Calculated properties

formula  symmetry  functional  bulk modulus [GPa]
Zn2NiHf  No. 63  r2SCAN  140
Ni6Sc12P  No. 204  r2SCAN  82
SmFeSi  P4/nmm  r2SCAN  86
MnPd4Pt4  I4/mmm  r2SCAN  207
Rh2NiV  No. 166  r2SCAN  235
GaPdTm  No. 62  r2SCAN  110
InAu5  No. 155  r2SCAN  138
Ga9Ni2Sc3  No. 71  r2SCAN  98
Zr3TiSb2  Immm  r2SCAN  116
AuZr2P  No. 166  r2SCAN  130
Sr4TeSe3  No. 13  r²SCAN+rVV10  44
Na2NiO2  Cmc21  r²SCAN+U  82
SnLa2Si  No. 38  r2SCAN  61
Rh2SrB2  No. 70  r2SCAN  152
strontium hydroxide bromide  No. 12  r2SCAN  28
BaSi7P10  No. 1  r2SCAN  59